PBE predicts that tetragonal N2OSnTi2 (No. 107) (remark: doubtful: it includes the strain energy of another functional's geometry) has a ΔEf of -1.18 eV/atom.

PBE gives tetragonal Ag2Br4Pd (No. 123) (remark: doubtful) a directional harmonic mean hole mass ⟨1/mh*⟩⁻¹ of 1.152 m_0.